When GeSiO4 (Cmmm) (+3% biaxial strain in the (001) plane) is calculated with SevenNet-l3i5+D3(BJ) (machine-learned potential), the energy relative to the unstrained structure is 19.91 meV atom⁻¹ and the mean in-plane stress (negative in compression) is 11.53 GPa. When GdPd3 (Pm-3m) (+0.8% (110) biaxial strain) is calculated with MACE-MPA-0 (machine-learned potential), the energy relative to the unstrained structure is 1.421 meV atom⁻¹ and the mean in-plane stress (negative in compression) is 1.568 GPa. When TiNiAl2 (Pmc2_1) (+3% (100) biaxial strain, out-of-plane dimension fixed) is calculated with PET-MAD-S 1.6 (machine-learned potential), the energy relative to the unstrained structure is 20.50 meV atom⁻¹ and the mean in-plane stress (negative in compression) is 7.088 GPa. We ran DFT-PBEsol on Sn3SeTe2 (P-3m1) (-1.5% (0001) biaxial strain) and found that its energy relative to the unstrained structure is 3.103 meV atom⁻¹ and its mean in-plane stress (negative in compression) is -1.136 GPa.